When tetragonal Nb₂Rh₂AlSb (I-42d) is calculated with TPSSh, the theoretical band gap is 0.71 eV.